Simulation summary

trigonal HfMo2N3 (space group P-3m1), on the lattice of HfTa2N3; DFT-PBE; mean nearest-neighbor separation 2.212 Å; ⟨d⟩ from the Mo site to its 6 NNs 2.227 Å
rhombohedral GeSi4C5 (space group R3m), -1.5% biaxial strain in the (0001) plane; DFT-PBE; length of lattice vector a 3.078 Å; c-axis lattice parameter 38.52 Å; density 3.861 g/cm^3; mean nearest-neighbor separation 1.890 Å; shortest center-to-vertex distance in the Ge coordination polyhedron 1.920 Å; distance from germanium to the furthest atom in its first coordination sphere 1.997 Å